compound & space group & case & functional & remark & result \\
\hline
LaN2 & C2/c & - & r2SCAN & - & E_f -1.05 eV/atom \\
Ag3VTe4 & P-43m & - & PBEsol & - & volume per atom 30.8 A^3/atom \\
K2TeBr4I2 & C2/m & - & HSEsol & - & calculated band gap Eg 2.36 eV \\
NbTaN & P31m, #157 & - & r2SCAN & - & volume per atom 13.4 A^3/atom \\
Ag2LiSbS4 & I-4, #82 & - & HSE12s & - & volume per atom 23.6 A^3/atom \\
LiHfIrPb & F-43m & - & DD-r2SCANH & - & calculated direct gap Eg,dir 1.511 eV \\
AlVNb & Imma, #74 & - & PBEsol & - & E_f -0.19 eV/atom \\
ordered Pt3Si0.5Ge1.5 & C2/m, #12 & - & PET-OMat-S (machine-learned potential) & - & modulus of rigidity (Hill average) 54.28 GPa; VRH-averaged elastic modulus E 147.3 GPa; ω_max(Γ) of the simulation cell 258.5 cm-1; mixing enthalpy with respect to Cmcm Pt3Ge2 and Cmcm Pt3Si2 11.70 meV/atom; Poisson's ratio (Voigt–Reuss–Hill average) 0.357; polycrystalline longitudinal elastic wave velocity vl 4.101 km s⁻¹ \\
Mg3CdO4 & Pmmm & - & PET-OMat-S+D3(BJ) (machine-learned potential) & - & κl,avg (300 K) 7.878 W m-1 K-1; mean κ_lat of the monoisotopic crystal at T = 300 K 8.019 W m-1 K-1 \\
zircon-type VYO4 & - & - & OFR2 & - & E_f -3.16 eV/atom \\
Mg4Zn2In & R-3m & - & HSE06 & - & calculated band gap Eg 0.00 eV \\
CuMgNaSe2 & P2/c, #13 & - & r2SCAN & - & E_f -0.98 eV/atom \\
RhAlMo2 & I4/mmm, #139 & - & r2SCAN & - & volume per atom 14.7 A^3/atom \\
GaCd2KSe4 & I-4, #82 & - & HSE06 & - & calculated direct gap Eg,dir 1.579 eV \\
B2 FeCo & Pm-3m, #221 & -2% biaxial strain in the (111) plane & r2SCAN & without LO-TO splitting & highest Γ-point phonon frequency 302 cm-1 \\
IrNaTe2 & P6_3/mmc, #194 & - & MACE-MPA-0+D3(BJ) (machine-learned potential) & - & single-crystal elastic constant C44 11.37 GPa; Poisson's ratio (Voigt–Reuss–Hill average) 0.314 \\